{"compound": "ScGaAl2N4", "space_group": "Cm", "method": "SevenNet-l3i5 (machine-learned potential)", "energy measured from that of the Pm ordering with an unlike-pair fraction of 46% [meV atom⁻¹]": -2.093}
{"compound": "PdCo2Fe2Ni2", "space_group": "Cm", "system": "ordered, space group R3m, 0% unlike pairs", "method": "r2SCAN", "remark": "doubtful: it includes the strain energy of another functional's geometry", "energy measured from that of the Pm ordering with an unlike-pair fraction of 46% [meV atom⁻¹]": 2.431}
{"compound": "SnAl2ZnN4", "space_group": "Cm", "method": "WC", "remark": "doubtful: it includes the strain energy of another functional's geometry", "energy measured from that of the Pm ordering with an unlike-pair fraction of 46% [meV atom⁻¹]": -24.73}
{"compound": "Zr2TiHfO2", "space_group": "Cm", "method": "LDA", "remark": "doubtful: it includes the strain energy of another functional's geometry", "energy measured from that of the Pm ordering with an unlike-pair fraction of 46% [meV atom⁻¹]": -4.659}
{"compound": "As2TeSeBr2", "space_group": "Pm", "system": "Pm order with 62% unlike pairs", "method": "PET-OMat-S (machine-learned potential)", "remark": "doubtful: it includes the strain energy of another functional's geometry", "energy measured from that of the Pm ordering with an unlike-pair fraction of 46% [meV atom⁻¹]": 128.5}